1. ZnHg3Se2Te2 [Amm2, No. 38]: DFT-LDA volume 29.3 Å³ per atom
2. W4Al [I4/m, No. 87]: mBEEF density of states within about 0.2 eV of the Fermi level 0.466 states/eV per atom
3. Nb2CSb MAX phase: optB88-vdW volume 16.3 Å³ per atom
4. RbK4F5 [C2/m]: r²SCAN0 computed band gap 9.35 eV